Computed values

β-Ga2O3 (C2/m), interstitial As, charge +5 | HSE06 (partly with r2SCAN force constants) + T-matrix (remark: not checked against measurements; the defect's scattering is probably a little low; a charged defect's resonance can depend on the cell's size) | frequency of the lowest phonon-scattering resonance, sharp or broad, determined from scattering phase shifts: 2.2 THz